{"compound": "HfZrO4", "space_group": "Pc", "system": "Rh on Hf's site, polar orthorhombic phase, Hf and Zr in alternate (001) planes, charge 0, spin 1/2, about C1 symmetry, nucleus: Zr with 7 O at 2.06 to 2.29 Å, 3.62 Å from the atom with the most spin", "method": "hybrid DFT (HSE06)", "remark": "hardly checked against measurements for such a metal; the isotropic part is numerically unsure by about 3 MHz; the isotropic part lacks core polarization", "⁹¹Zr principal hyperfine coupling constant of smallest magnitude [MHz]": -10.3, "⁹¹Zr hyperfine interaction tensor eigenvalue of second-largest magnitude [MHz]": -10.4, "A(⁹¹Zr) principal value (largest in magnitude) [MHz]": -17.6}
{"compound": "m-zirconia", "system": "tantalum–vacancy defect pair (TaZr–VO), charge 0, spin 1/2, on the O site with 4 Zr at a mean 2.21 Å, about C1 symmetry, nucleus: Zr with 6 O at 2.04 to 2.31 Å, 3.32 Å from the atom with the most spin", "method": "hybrid DFT (HSE06)", "remark": "hardly checked against measurements for such a metal; the isotropic part is numerically unsure by about 3 MHz; the isotropic part lacks core polarization", "⁹¹Zr principal hyperfine coupling constant of smallest magnitude [MHz]": 5.62, "⁹¹Zr hyperfine interaction tensor eigenvalue of second-largest magnitude [MHz]": 7.25, "A(⁹¹Zr) principal value (largest in magnitude) [MHz]": 12.9}